Calculated properties

## Ti6AuAs2 (P-62m)
r²SCAN results
3d-projected local density of states at the Fermi level per eV per titanium atom: 0.86
5d-projected local density of states at the Fermi level per eV per gold atom: 0.12
4s-projected local density of states at the Fermi level per eV per arsenic atom: 0.004
4p-projected local density of states at the Fermi level per eV per arsenic atom: 0.049

## Sr2AuSi (P21/m)
r²SCAN results
4d-projected local density of states at the Fermi level per eV per strontium atom: 0.50
5d-projected local density of states at the Fermi level per eV per gold atom: 0.064
3p-projected local density of states at the Fermi level per eV per silicon atom: 0.55

## Ba3PdAs4 (Immm)
r²SCAN+rVV10 results
5d-projected local density of states at the Fermi level per eV per barium atom: 0.12
4d-projected local density of states at the Fermi level per eV per palladium atom: 0.26
4s-projected local density of states at the Fermi level per eV per arsenic atom: 0.018
4p-projected local density of states at the Fermi level per eV per arsenic atom: 0.25

## Sc2Zr2N3 (C2/m)
r²SCAN results
3d-projected local density of states at the Fermi level per eV per scandium atom: 0.34
4d-projected local density of states at the Fermi level per eV per zirconium atom: 0.67
2p-projected local density of states at the Fermi level per eV per nitrogen atom: 0.066

## ScZr2Ru (Immm)
r²SCAN results
3d-projected local density of states at the Fermi level per eV per scandium atom: 0.43
4d-projected local density of states at the Fermi level per eV per zirconium atom: 0.69
4d-projected local density of states at the Fermi level per eV per ruthenium atom: 0.23

## La2AgAl6Si4 (R-3m)
r²SCAN results
5d-projected local density of states at the Fermi level per eV per lanthanum atom: 0.65
4f-projected local density of states at the Fermi level per eV per lanthanum atom: 0.079
4d-projected local density of states at the Fermi level per eV per silver atom: 0.021
3p-projected local density of states at the Fermi level per eV per aluminum atom: 0.13
3p-projected local density of states at the Fermi level per eV per silicon atom: 0.14

## BaPdGe2 (R-3m)
r²SCAN results
5d-projected local density of states at the Fermi level per eV per barium atom: 0.53
4d-projected local density of states at the Fermi level per eV per palladium atom: 0.11
4s-projected local density of states at the Fermi level per eV per germanium atom: 0.020
4p-projected local density of states at the Fermi level per eV per germanium atom: 0.30

## Hf2Zr7Rh2 (C2/m)
r²SCAN results
5d-projected local density of states at the Fermi level per eV per hafnium atom: 0.98
4d-projected local density of states at the Fermi level per eV per zirconium atom: 1.24
4d-projected local density of states at the Fermi level per eV per rhodium atom: 0.41